Relaxed structures from a DFT study of Ag on Zn's site next to interstitial H in ZnO (P63mc)

They can include metastable forms and reference structures, such as a clean host or a free molecule. Learned potentials proposed many of the starting structures, and made any amorphous part.

A periodic cell (AgHO150Zn149, charge +1, net moment 1 μB), relaxed in HSE06:
301
Lattice="16.2469 0 0 -8.1234 14.0702 0 0 0 15.663" pbc="T T T"
Zn -0.041 1.895 0.01
Zn 3.289 1.895 0.01
Zn 6.521 1.884 0.014
Zn 9.748 1.879 0.003
Zn 12.974 1.884 0.014
Zn -1.649 4.706 0.016
Zn 1.624 4.694 0.01
Zn 4.897 4.706 0.016
Zn -3.257 7.51 0.003
Zn 0.001 7.504 -0.001
Zn 3.247 7.504 -0.001
Zn 6.505 7.51 0.002
Zn -4.876 10.313 0.012
Zn -1.62 10.313 0
Zn 4.868 10.313 0
Zn 8.125 10.313 0.012
Zn -3.234 13.126 0.024
Zn 0.005 13.127 0.002
Zn 3.244 13.127 0.002
Zn 6.483 13.126 0.024
O 0 1.879 1.981
O 3.248 1.879 1.98
O 6.499 1.879 1.993
O 9.748 1.878 1.985
O 12.996 1.879 1.993
O -1.627 4.692 1.992
O 1.624 4.686 1.988
O 4.875 4.692 1.992
O 8.123 4.694 1.977
O 11.372 4.694 1.977
O -3.252 7.51 1.984
O 0 7.502 1.981
O 3.248 7.502 1.981
O 6.5 7.51 1.984
O 9.748 7.511 1.976
O -4.878 10.33 1.989
O -1.625 10.319 1.982
O 1.624 10.316 1.98
O 4.873 10.319 1.982
O 8.126 10.33 1.989
O -3.252 13.134 1.998
O -0.001 13.131 1.984
O 3.249 13.131 1.984
O 6.5 13.134 1.999
O -6.499 13.155 1.951
Zn 1.624 0.948 2.624
Zn 4.877 0.943 2.619
Zn 8.126 0.936 2.61
Zn 11.369 0.936 2.61
Zn 14.618 0.942 2.619
Zn -0.003 3.757 2.62
Zn 3.251 3.757 2.62
Zn 6.505 3.757 2.614
Zn 9.748 3.755 2.605
Zn 12.99 3.757 2.614
Zn -1.627 6.573 2.611
Zn 1.624 6.567 2.611
Zn 4.875 6.573 2.611
Zn 8.125 6.569 2.604
Zn 11.37 6.569 2.604
Zn -3.25 9.386 2.609
Zn 0.001 9.379 2.607
Zn 3.248 9.379 2.607
Zn 6.498 9.386 2.609
Zn 9.748 9.381 2.612
Zn -4.884 12.205 2.615
Zn -1.621 12.191 2.613
Zn 1.624 12.191 2.608
Zn 4.869 12.191 2.613
Zn 8.132 12.205 2.615
O 1.624 0.943 4.606
O 4.869 0.943 4.603
O 8.123 0.937 4.593
O 11.372 0.937 4.593
O 14.627 0.943 4.603
O -0.001 3.75 4.603
O 3.249 3.75 4.603
O 6.5 3.755 4.595
O 9.748 3.754 4.588
O 12.996 3.755 4.595
O -1.625 6.568 4.594
O 1.624 6.564 4.593
O 4.874 6.568 4.594
O 8.124 6.569 4.587
O 11.371 6.569 4.587
O -3.251 9.385 4.592
O 0 9.379 4.59
O 3.249 9.379 4.59
O 6.5 9.385 4.592
O 9.748 9.384 4.593
O -4.885 12.205 4.599
O -1.626 12.194 4.595
O 1.624 12.192 4.591
O 4.874 12.194 4.595
O 8.133 12.205 4.599
Zn -0.001 1.879 5.237
Zn 3.249 1.879 5.237
Zn 6.503 1.879 5.213
Zn 9.748 1.879 5.212
Zn 12.992 1.879 5.213
Zn -1.629 4.694 5.217
Zn 1.624 4.693 5.221
Zn 4.877 4.694 5.216
Zn 8.126 4.694 5.214
Zn 11.369 4.694 5.214
Zn -3.253 7.507 5.211
Zn 0.001 7.505 5.216
Zn 3.248 7.505 5.216
Zn 6.501 7.507 5.21
Zn 9.748 7.505 5.212
Zn -4.875 10.321 5.212
Zn -1.623 10.317 5.215
Zn 1.624 10.317 5.215
Zn 4.871 10.317 5.215
Zn 8.124 10.321 5.212
Zn -6.499 13.142 5.247
Zn -3.247 13.132 5.213
Zn 0.002 13.131 5.215
Zn 3.246 13.131 5.215
Zn 6.495 13.132 5.213
O 0.001 1.876 7.232
O 3.247 1.876 7.232
O 6.503 1.877 7.198
O 9.748 1.878 7.196
O 12.992 1.877 7.198
O -1.629 4.692 7.203
O 1.624 4.69 7.208
O 4.878 4.692 7.203
O 8.125 4.692 7.198
O 11.37 4.692 7.198
O -3.253 7.506 7.195
O 0.002 7.503 7.201
O 3.247 7.503 7.201
O 6.501 7.506 7.195
O 9.748 7.506 7.197
O -4.875 10.321 7.199
O -1.623 10.317 7.2
O 1.624 10.316 7.2
O 4.871 10.317 7.2
O 8.123 10.321 7.199
O -6.499 13.149 7.245
O -3.244 13.13 7.2
O 0.001 13.131 7.2
O 3.247 13.131 7.2
O 6.493 13.13 7.2
Zn 4.89 0.934 7.814
Zn 8.128 0.936 7.818
Zn 11.367 0.936 7.818
Zn 14.605 0.934 7.814
Zn -0.006 3.766 7.824
Zn 3.254 3.766 7.824
Zn 6.505 3.753 7.82
Zn 9.748 3.752 7.82
Zn 12.99 3.753 7.82
Zn -1.628 6.572 7.815
Zn 1.624 6.57 7.828
Zn 4.876 6.572 7.815
Zn 8.124 6.567 7.819
Zn 11.371 6.566 7.819
Zn -3.247 9.379 7.815
Zn 0.001 9.379 7.823
Zn 3.247 9.379 7.823
Zn 6.495 9.379 7.815
Zn 9.748 9.378 7.816
Zn -4.86 12.189 7.815
Zn -1.617 12.19 7.822
Zn 1.624 12.191 7.822
Zn 4.865 12.19 7.822
Zn 8.109 12.189 7.815
Zn 1.624 0.957 7.861
O 4.899 0.925 9.805
O 8.131 0.93 9.803
O 11.364 0.93 9.803
O 14.597 0.925 9.805
O 6.505 3.748 9.807
O 9.748 3.75 9.805
O 12.99 3.748 9.807
O -0.009 3.766 9.818
O 3.257 3.766 9.818
O -1.628 6.576 9.8
O 1.624 6.56 9.819
O 4.876 6.576 9.8
O 8.124 6.566 9.804
O 11.371 6.566 9.804
O -3.245 9.381 9.802
O 0.002 9.375 9.81
O 3.247 9.375 9.81
O 6.494 9.381 9.802
O 9.748 9.381 9.804
O -4.864 12.192 9.813
O -1.618 12.187 9.811
O 1.624 12.186 9.808
O 4.866 12.187 9.811
O 8.112 12.192 9.813
O 1.624 0.965 9.903
Zn -6.499 13.117 10.329
Zn -0.069 1.897 10.405
Zn 3.318 1.898 10.405
Zn 6.523 1.877 10.435
Zn 9.748 1.877 10.428
Zn 12.972 1.877 10.435
Zn -1.649 4.708 10.419
Zn 1.624 4.691 10.434
Zn 4.897 4.708 10.419
Zn 8.129 4.692 10.43
Zn 11.366 4.692 10.43
Zn -3.255 7.505 10.423
Zn -0.003 7.502 10.43
Zn 3.251 7.502 10.43
Zn 6.503 7.505 10.423
Zn 9.748 7.501 10.429
Zn -4.87 10.302 10.419
Zn -1.62 10.31 10.43
Zn 1.624 10.313 10.43
Zn 4.869 10.31 10.43
Zn 8.118 10.302 10.419
Zn -3.231 13.125 10.43
Zn 0.007 13.129 10.429
Zn 3.241 13.129 10.43
Zn 6.479 13.125 10.43
O 6.563 1.88 12.419
O 9.748 1.882 12.414
O 12.933 1.88 12.419
O -0.302 2.003 12.409
O 3.551 2.004 12.409
O 1.624 4.657 12.437
O 8.136 4.696 12.415
O 11.359 4.696 12.415
O -1.697 4.753 12.405
O 4.946 4.753 12.405
O -3.265 7.509 12.41
O 0.001 7.495 12.421
O 3.248 7.495 12.421
O 6.514 7.509 12.41
O 9.748 7.499 12.414
O -4.863 10.271 12.408
O -1.62 10.307 12.42
O 1.624 10.309 12.419
O 4.869 10.307 12.42
O 8.112 10.271 12.408
O -6.499 12.861 12.382
O -3.227 13.118 12.424
O 0.01 13.126 12.419
O 3.239 13.126 12.419
O 6.476 13.117 12.424
H -6.499 13.719 12.82
Ag 1.624 1.695 12.947
Zn 6.529 3.751 13.045
Zn 9.748 3.751 13.045
Zn 12.967 3.751 13.045
Zn 1.624 6.571 13.047
Zn 8.128 6.564 13.043
Zn 11.367 6.564 13.043
Zn 0.007 9.372 13.046
Zn 3.242 9.372 13.046
Zn 9.748 9.36 13.047
Zn 1.624 12.179 13.048
Zn 5.006 0.897 13.092
Zn 8.159 0.926 13.055
Zn 11.337 0.926 13.055
Zn 14.49 0.896 13.093
Zn -0.105 3.899 13.077
Zn 3.354 3.898 13.077
Zn -1.647 6.61 13.055
Zn 4.896 6.61 13.055
Zn -3.233 9.359 13.051
Zn 6.481 9.359 13.051
Zn -4.739 12.081 13.083
Zn 7.988 12.081 13.083
Zn -1.588 12.173 13.05
Zn 4.836 12.173 13.051
O 8.128 0.932 15.04
O 11.367 0.932 15.04
O 1.624 0.983 15
O -0.012 3.768 15.041
O 3.26 3.768 15.041
O 6.5 3.752 15.033
O 9.748 3.751 15.032
O 12.995 3.752 15.033
O -1.63 6.574 15.037
O 1.624 6.561 15.029
O 4.878 6.574 15.037
O 8.123 6.571 15.03
O 11.372 6.571 15.03
O -3.253 9.388 15.035
O 0 9.376 15.031
O 3.248 9.376 15.031
O 6.501 9.388 15.035
O 9.748 9.39 15.031
O -4.871 12.203 15.035
O -1.624 12.191 15.034
O 1.624 12.188 15.033
O 4.872 12.191 15.034
O 8.119 12.203 15.035
O 4.892 0.93 15.059
O 14.603 0.93 15.059
Zn -6.499 13.137 15.638
Zn 8.128 4.695 15.656
Zn 11.367 4.695 15.656
Zn 9.748 7.507 15.656
Zn 1.624 10.313 15.66

A periodic cell (AgHO150Zn149), relaxed in HSE06:
301
Lattice="16.2469 0 0 -8.1234 14.0702 0 0 0 15.663" pbc="T T T"
Zn 9.748 1.879 0
Zn -3.253 7.506 0.001
Zn 6.501 7.506 0.001
Zn -4.873 10.306 0.012
Zn 1.624 10.318 0
Zn 8.122 10.306 0.012
Zn -3.249 13.138 0.012
Zn 0 13.13 -0.001
Zn 3.248 13.13 -0.001
Zn 6.498 13.138 0.012
Zn -0.053 1.897 0.076
Zn 3.301 1.896 0.076
Zn -6.499 13.091 0.059
O 6.508 1.877 1.984
O 9.748 1.879 1.984
O 12.988 1.877 1.984
O -1.631 4.699 1.983
O 1.624 4.694 1.982
O 4.879 4.699 1.983
O 8.125 4.692 1.978
O 11.371 4.692 1.978
O -3.253 7.506 1.984
O -0.001 7.508 1.981
O 3.25 7.508 1.981
O 6.501 7.506 1.984
O 9.748 7.505 1.981
O -4.871 10.312 1.992
O -1.624 10.317 1.983
O 1.624 10.319 1.984
O 4.872 10.317 1.983
O 8.12 10.312 1.992
O -6.499 13.091 2.048
O -3.248 13.129 1.995
O 0.001 13.131 1.984
O 3.247 13.131 1.984
O 6.497 13.129 1.995
O -0.036 1.896 2.059
O 3.285 1.896 2.059
Zn 1.624 0.937 2.563
Zn 4.896 0.934 2.633
Zn 8.128 0.937 2.608
Zn 11.367 0.937 2.608
Zn 14.599 0.934 2.633
Zn -0.005 3.776 2.627
Zn 3.253 3.776 2.627
Zn 6.5 3.754 2.604
Zn 9.748 3.754 2.605
Zn 12.995 3.754 2.604
Zn -1.626 6.572 2.607
Zn 1.624 6.571 2.603
Zn 4.875 6.572 2.607
Zn 8.124 6.565 2.606
Zn 11.371 6.565 2.606
Zn -3.244 9.377 2.612
Zn 0.001 9.381 2.609
Zn 3.247 9.381 2.609
Zn 6.493 9.377 2.612
Zn 9.748 9.377 2.612
Zn -4.863 12.183 2.638
Zn -1.619 12.191 2.609
Zn 1.624 12.193 2.61
Zn 4.868 12.191 2.609
Zn 8.111 12.183 2.638
O 1.624 0.936 4.581
O 4.886 0.935 4.613
O 8.127 0.936 4.592
O 11.369 0.936 4.592
O 14.61 0.935 4.613
O -0.003 3.765 4.609
O 3.251 3.765 4.609
O 6.502 3.755 4.588
O 9.748 3.753 4.59
O 12.993 3.755 4.588
O -1.625 6.571 4.591
O 1.624 6.574 4.587
O 4.874 6.571 4.591
O 8.123 6.566 4.591
O 11.372 6.566 4.591
O -3.246 9.378 4.595
O 0.001 9.381 4.593
O 3.248 9.381 4.593
O 6.495 9.378 4.595
O 9.748 9.375 4.595
O -4.868 12.187 4.62
O -1.618 12.19 4.592
O 1.624 12.193 4.594
O 4.866 12.19 4.592
O 8.117 12.187 4.62
Zn 0.003 1.876 5.196
Zn 3.246 1.876 5.196
Zn 6.509 1.882 5.218
Zn 9.748 1.878 5.217
Zn 12.987 1.882 5.218
Zn -1.634 4.695 5.217
Zn 1.624 4.702 5.217
Zn 4.882 4.695 5.217
Zn 8.125 4.69 5.217
Zn 11.371 4.69 5.217
Zn -3.25 7.502 5.218
Zn 0 7.505 5.217
Zn 3.249 7.505 5.217
Zn 6.499 7.502 5.218
Zn 9.748 7.499 5.218
Zn -4.873 10.307 5.22
Zn -1.622 10.317 5.22
Zn 1.624 10.318 5.219
Zn 4.871 10.317 5.22
Zn 8.122 10.307 5.22
Zn -6.499 13.139 5.212
Zn -3.238 13.128 5.219
Zn 0.002 13.133 5.219
Zn 3.246 13.133 5.219
Zn 6.487 13.128 5.219
O -0.003 1.879 7.19
O 3.251 1.879 7.19
O 6.508 1.881 7.199
O 9.748 1.877 7.201
O 12.987 1.881 7.199
O -1.635 4.695 7.198
O 1.624 4.702 7.196
O 4.883 4.695 7.198
O 8.125 4.69 7.201
O 11.37 4.69 7.201
O -3.251 7.502 7.202
O 0 7.506 7.202
O 3.249 7.506 7.202
O 6.499 7.502 7.202
O 9.748 7.499 7.203
O -4.873 10.304 7.204
O -1.623 10.317 7.205
O 1.624 10.318 7.205
O 4.871 10.317 7.205
O 8.122 10.304 7.204
O -6.499 13.13 7.214
O -3.238 13.127 7.2
O 0.002 13.132 7.204
O 3.247 13.132 7.204
O 6.486 13.127 7.2
Zn 4.881 0.939 7.802
Zn 8.125 0.939 7.829
Zn 11.37 0.939 7.829
Zn 14.614 0.939 7.802
Zn 1.624 0.952 7.804
Zn -0.002 3.761 7.803
Zn 3.251 3.761 7.803
Zn 6.501 3.753 7.829
Zn 9.748 3.751 7.827
Zn 12.994 3.753 7.829
Zn -1.624 6.567 7.826
Zn 1.624 6.57 7.832
Zn 4.872 6.567 7.826
Zn 8.122 6.563 7.827
Zn 11.373 6.563 7.827
Zn -3.244 9.374 7.827
Zn 0.001 9.379 7.829
Zn 3.247 9.379 7.829
Zn 6.492 9.374 7.827
Zn 9.748 9.372 7.827
Zn -4.859 12.184 7.794
Zn -1.617 12.192 7.832
Zn 1.624 12.194 7.829
Zn 4.866 12.192 7.832
Zn 8.107 12.184 7.794
O 1.624 0.937 9.807
O 4.892 0.925 9.779
O 8.126 0.937 9.811
O 11.369 0.937 9.811
O 14.604 0.925 9.779
O 0.001 3.775 9.781
O 3.248 3.775 9.781
O 6.499 3.75 9.813
O 9.748 3.752 9.811
O 12.997 3.75 9.813
O -1.624 6.572 9.808
O 1.624 6.574 9.816
O 4.873 6.572 9.808
O 8.123 6.564 9.812
O 11.372 6.564 9.812
O -3.243 9.376 9.812
O 0.001 9.381 9.815
O 3.248 9.381 9.815
O 6.491 9.376 9.812
O 9.748 9.377 9.814
O -4.853 12.177 9.788
O -1.619 12.19 9.818
O 1.624 12.193 9.814
O 4.867 12.19 9.818
O 8.101 12.177 9.788
Zn -6.499 13.108 10.264
Zn -0.022 1.89 10.393
Zn 3.27 1.89 10.393
Zn 6.496 1.873 10.44
Zn 9.748 1.877 10.436
Zn 12.999 1.873 10.44
Zn -1.624 4.692 10.43
Zn 1.624 4.69 10.43
Zn 4.873 4.692 10.43
Zn 8.122 4.687 10.438
Zn 11.373 4.687 10.438
Zn -3.249 7.499 10.434
Zn -0.002 7.505 10.438
Zn 3.25 7.505 10.438
Zn 6.498 7.499 10.434
Zn 9.748 7.497 10.437
Zn -4.868 10.305 10.427
Zn -1.622 10.316 10.439
Zn 1.624 10.319 10.437
Zn 4.871 10.316 10.439
Zn 8.117 10.305 10.427
Zn -3.242 13.138 10.426
Zn 0.003 13.136 10.437
Zn 3.245 13.136 10.437
Zn 6.49 13.138 10.426
O -0.251 2.016 12.311
O 3.5 2.016 12.311
O -6.499 12.881 12.314
O 6.549 1.879 12.422
O 9.748 1.88 12.421
O 12.946 1.879 12.422
O -1.671 4.748 12.413
O 1.624 4.703 12.423
O 4.92 4.748 12.413
O 8.131 4.694 12.422
O 11.365 4.694 12.422
O -3.261 7.511 12.419
O -0.001 7.515 12.426
O 3.249 7.515 12.426
O 6.51 7.511 12.419
O 9.748 7.5 12.422
O -4.867 10.287 12.416
O -1.625 10.321 12.427
O 1.624 10.32 12.423
O 4.874 10.321 12.427
O 8.116 10.287 12.416
O -3.242 13.133 12.421
O 0.006 13.13 12.425
O 3.242 13.13 12.425
O 6.491 13.133 12.421
H -6.499 13.81 12.595
Zn -0.055 3.824 13.036
Zn 3.303 3.824 13.036
Zn 6.505 3.751 13.039
Zn 9.748 3.752 13.046
Zn 12.99 3.751 13.039
Zn 1.624 6.578 13.048
Zn 8.124 6.563 13.047
Zn 11.371 6.563 13.047
Zn 4.919 0.947 13.056
Zn 8.143 0.934 13.054
Zn 11.352 0.934 13.054
Zn 14.576 0.947 13.056
Zn -1.635 6.598 13.053
Zn 4.883 6.598 13.053
Zn -3.237 9.367 13.052
Zn 0.003 9.386 13.05
Zn 3.246 9.386 13.05
Zn 6.486 9.367 13.052
Zn 9.748 9.366 13.05
Zn -4.771 12.116 13.08
Zn 8.02 12.116 13.08
Zn -1.609 12.196 13.05
Zn 1.624 12.191 13.052
Zn 4.858 12.196 13.05
Ag 1.624 1.571 13.35
O 4.884 0.938 15.045
O 8.129 0.934 15.04
O 11.366 0.934 15.04
O 14.611 0.938 15.045
O -0.011 3.757 15.036
O 3.26 3.757 15.036
O 6.5 3.754 15.031
O 9.748 3.752 15.034
O 12.995 3.754 15.031
O -1.627 6.577 15.039
O 1.624 6.565 15.035
O 4.875 6.577 15.039
O 8.123 6.569 15.034
O 11.373 6.569 15.034
O -3.249 9.383 15.037
O 0 9.383 15.036
O 3.249 9.383 15.036
O 6.498 9.383 15.037
O 9.748 9.382 15.036
O -4.874 12.187 15.039
O -1.63 12.196 15.037
O 1.624 12.192 15.037
O 4.878 12.196 15.037
O 8.122 12.187 15.039
O 1.624 0.93 15.443
Zn 6.511 1.88 15.661
Zn 12.984 1.88 15.661
Zn -1.634 4.7 15.661
Zn 1.624 4.683 15.655
Zn 4.883 4.7 15.661
Zn 8.124 4.691 15.655
Zn 11.371 4.691 15.655
Zn 0.002 7.506 15.66
Zn 3.247 7.506 15.66
Zn 9.748 7.501 15.659
Zn -1.623 10.32 15.661
Zn 4.872 10.32 15.661

A periodic cell (AgHO150Zn149, charge +1, net moment 1 μB), relaxed in DD-r2SCAN (23.1% exact exchange):
301
Lattice="16.1289 0 0 -8.0644 13.968 0 0 0 15.5288" pbc="T T T"
Zn -0.033 1.872 0.001
Zn 3.258 1.872 0.001
Zn 6.472 1.869 0.015
Zn 9.677 1.864 0.004
Zn 12.881 1.869 0.015
Zn -1.635 4.668 0.016
Zn 1.612 4.655 0.01
Zn 4.86 4.668 0.016
Zn 0.002 7.445 -0.001
Zn 3.222 7.445 -0.001
Zn -3.233 7.454 0.003
Zn 6.457 7.454 0.003
Zn -4.842 10.238 0.016
Zn -1.608 10.236 0.001
Zn 4.832 10.236 0.001
Zn 8.066 10.238 0.016
Zn -3.211 13.027 0.028
Zn 0.004 13.029 0.003
Zn 3.22 13.029 0.003
Zn 6.435 13.027 0.028
O -6.452 13.06 1.938
O 0.003 1.861 1.96
O 3.222 1.861 1.96
O 6.451 1.864 1.979
O 9.677 1.863 1.97
O 12.903 1.864 1.979
O 1.612 4.649 1.974
O -1.614 4.656 1.978
O 4.839 4.656 1.978
O 8.064 4.659 1.961
O 11.289 4.659 1.961
O 0.001 7.446 1.966
O 3.224 7.446 1.966
O -3.228 7.455 1.97
O 6.452 7.455 1.97
O 9.677 7.457 1.962
O -1.613 10.242 1.968
O 1.612 10.239 1.965
O 4.838 10.242 1.968
O -4.843 10.255 1.977
O 8.068 10.255 1.977
O -3.229 13.037 1.988
O -0.001 13.033 1.97
O 3.226 13.033 1.97
O 6.454 13.037 1.988
Zn 1.612 0.941 2.607
Zn 4.838 0.935 2.597
Zn 8.067 0.927 2.588
Zn 11.286 0.927 2.588
Zn 14.515 0.935 2.597
Zn -0.003 3.725 2.596
Zn 3.228 3.725 2.596
Zn 6.458 3.729 2.591
Zn 9.677 3.727 2.581
Zn 12.896 3.729 2.591
Zn -1.615 6.524 2.588
Zn 1.612 6.517 2.588
Zn 4.839 6.524 2.588
Zn 8.066 6.52 2.582
Zn 11.287 6.52 2.582
Zn -3.227 9.317 2.589
Zn 0.001 9.309 2.585
Zn 3.224 9.309 2.584
Zn 6.452 9.317 2.589
Zn 9.677 9.312 2.593
Zn -4.85 12.116 2.597
Zn -1.61 12.101 2.593
Zn 1.612 12.1 2.586
Zn 4.834 12.101 2.593
Zn 8.075 12.116 2.597
O 9.677 3.726 4.55
O 8.065 6.521 4.55
O 11.288 6.521 4.55
O 1.612 0.936 4.573
O 4.831 0.936 4.567
O 8.064 0.928 4.555
O 11.289 0.928 4.555
O 14.522 0.936 4.567
O -0.001 3.72 4.565
O 3.225 3.72 4.565
O 6.453 3.727 4.557
O 12.901 3.727 4.557
O -1.614 6.52 4.556
O 1.612 6.515 4.556
O 4.838 6.52 4.556
O -3.229 9.318 4.557
O 0 9.31 4.553
O 3.225 9.31 4.553
O 6.454 9.318 4.557
O 9.677 9.316 4.56
O -4.852 12.117 4.567
O -1.615 12.105 4.56
O 1.612 12.102 4.554
O 4.839 12.105 4.56
O 8.076 12.117 4.567
Zn -0.001 1.865 5.199
Zn 3.225 1.865 5.199
Zn 6.456 1.864 5.167
Zn 9.677 1.864 5.166
Zn 12.898 1.864 5.167
Zn -1.617 4.659 5.171
Zn 1.612 4.658 5.175
Zn 4.842 4.659 5.171
Zn 8.067 4.659 5.169
Zn 11.286 4.659 5.169
Zn 0.001 7.45 5.171
Zn 3.224 7.45 5.171
Zn -3.23 7.452 5.166
Zn 6.454 7.452 5.166
Zn 9.677 7.45 5.168
Zn -4.84 10.248 5.172
Zn -1.611 10.241 5.172
Zn 1.612 10.241 5.171
Zn 4.835 10.241 5.172
Zn 8.065 10.248 5.172
Zn -6.452 13.049 5.212
Zn -3.225 13.036 5.171
Zn 0.002 13.035 5.171
Zn 3.223 13.035 5.171
Zn 6.449 13.036 5.171
O 6.457 1.864 7.137
O 9.677 1.864 7.135
O 12.896 1.864 7.137
O -1.619 4.658 7.142
O 1.612 4.657 7.148
O 4.844 4.658 7.142
O 8.066 4.659 7.137
O 11.287 4.659 7.137
O 0.002 7.448 7.141
O 3.223 7.448 7.141
O -3.231 7.453 7.135
O 6.456 7.453 7.135
O 9.677 7.452 7.138
O -4.841 10.25 7.145
O -1.611 10.241 7.141
O 1.612 10.24 7.141
O 4.835 10.241 7.141
O 8.065 10.25 7.145
O -3.223 13.033 7.144
O 0.001 13.034 7.141
O 3.224 13.034 7.141
O 6.447 13.033 7.144
O 0.002 1.863 7.179
O 3.223 1.863 7.179
O -6.452 13.059 7.195
Zn 4.857 0.927 7.746
Zn 14.497 0.927 7.746
Zn -1.618 6.526 7.747
Zn 4.842 6.526 7.747
Zn -3.224 9.312 7.749
Zn 6.449 9.312 7.749
Zn 8.07 0.929 7.751
Zn 11.284 0.929 7.751
Zn 1.612 0.953 7.809
Zn -0.007 3.742 7.756
Zn 3.231 3.742 7.756
Zn 6.459 3.725 7.752
Zn 9.677 3.725 7.752
Zn 12.895 3.725 7.752
Zn 1.612 6.522 7.761
Zn 8.066 6.519 7.752
Zn 11.288 6.519 7.752
Zn 0.001 9.31 7.757
Zn 3.223 9.31 7.757
Zn 9.677 9.31 7.751
Zn -4.828 12.104 7.76
Zn -1.606 12.101 7.756
Zn 1.612 12.101 7.755
Zn 4.83 12.101 7.756
Zn 8.053 12.104 7.76
O 4.868 0.917 9.72
O 8.073 0.922 9.72
O 11.28 0.922 9.72
O 14.485 0.917 9.72
O -0.011 3.744 9.734
O 3.236 3.744 9.734
O 6.458 3.72 9.724
O 9.677 3.722 9.722
O 12.895 3.72 9.724
O -1.618 6.531 9.717
O 1.612 6.513 9.737
O 4.842 6.531 9.717
O 8.066 6.519 9.722
O 11.288 6.519 9.722
O -3.224 9.316 9.72
O 0.001 9.306 9.729
O 3.223 9.306 9.729
O 6.448 9.316 9.72
O 9.677 9.313 9.724
O -4.835 12.111 9.744
O -1.606 12.097 9.73
O 1.612 12.096 9.726
O 4.83 12.097 9.73
O 8.06 12.111 9.744
O 1.612 0.971 9.837
Zn -0.081 1.89 10.315
Zn 3.305 1.89 10.315
Zn 6.478 1.863 10.347
Zn 9.677 1.863 10.339
Zn 12.875 1.863 10.347
Zn -1.64 4.677 10.329
Zn 1.612 4.657 10.344
Zn 4.864 4.677 10.329
Zn 8.07 4.658 10.341
Zn 11.283 4.658 10.341
Zn -0.004 7.447 10.341
Zn 3.228 7.447 10.341
Zn 9.677 7.447 10.34
Zn -3.233 7.453 10.334
Zn 6.458 7.453 10.334
Zn -4.837 10.23 10.332
Zn -1.609 10.234 10.341
Zn 1.612 10.237 10.341
Zn 4.833 10.234 10.341
Zn 8.061 10.23 10.332
Zn -6.452 13.038 10.271
Zn -3.206 13.03 10.343
Zn 0.007 13.033 10.34
Zn 3.217 13.033 10.34
Zn 6.43 13.03 10.343
O 6.519 1.865 12.315
O 9.677 1.867 12.309
O 12.834 1.865 12.315
O -0.315 1.994 12.301
O 3.54 1.994 12.301
O 1.612 4.613 12.333
O -1.69 4.722 12.299
O 4.915 4.722 12.299
O 8.078 4.662 12.311
O 11.275 4.662 12.311
O 0.001 7.436 12.317
O 3.223 7.436 12.317
O 9.677 7.444 12.311
O -3.244 7.455 12.305
O 6.468 7.455 12.305
O -4.83 10.197 12.305
O -1.608 10.229 12.317
O 1.612 10.231 12.314
O 4.833 10.229 12.317
O 8.054 10.197 12.305
O -6.452 12.786 12.309
O -3.201 13.02 12.321
O 0.01 13.029 12.315
O 3.214 13.029 12.315
O 6.426 13.02 12.321
Ag 1.612 1.691 12.8
H -6.452 13.604 12.81
Zn 8.101 0.916 12.945
Zn 11.252 0.916 12.945
Zn 6.482 3.722 12.933
Zn 9.677 3.723 12.933
Zn 12.872 3.722 12.933
Zn 1.612 6.515 12.933
Zn 8.069 6.515 12.931
Zn 11.284 6.515 12.931
Zn -1.638 6.564 12.944
Zn 4.862 6.564 12.944
Zn -3.211 9.291 12.941
Zn 0.007 9.3 12.934
Zn 3.218 9.3 12.934
Zn 6.435 9.291 12.941
Zn 9.677 9.292 12.937
Zn -1.575 12.082 12.94
Zn 1.612 12.088 12.936
Zn 4.799 12.082 12.94
Zn 4.974 0.887 12.983
Zn 14.379 0.887 12.983
Zn -0.111 3.871 12.965
Zn 3.335 3.871 12.965
Zn -4.702 11.992 12.974
Zn 7.927 11.992 12.974
O 1.612 0.966 14.842
O 4.856 0.919 14.934
O 8.069 0.923 14.915
O 11.284 0.923 14.915
O 14.497 0.919 14.934
O -0.011 3.735 14.913
O 3.236 3.735 14.913
O 6.452 3.722 14.906
O 9.677 3.722 14.905
O 12.901 3.722 14.906
O -1.618 6.524 14.912
O 1.612 6.508 14.901
O 4.842 6.524 14.912
O 8.064 6.522 14.904
O 11.29 6.522 14.904
O -3.23 9.319 14.91
O 0 9.305 14.904
O 3.225 9.305 14.904
O 6.455 9.319 14.91
O 9.677 9.322 14.907
O -4.835 12.113 14.912
O -1.612 12.1 14.908
O 1.612 12.097 14.906
O 4.837 12.1 14.908
O 8.06 12.113 14.912
Zn 8.068 4.66 15.521
Zn 11.285 4.66 15.521
Zn 9.677 7.451 15.522
Zn 1.612 10.236 15.526
Zn -6.452 13.043 15.508
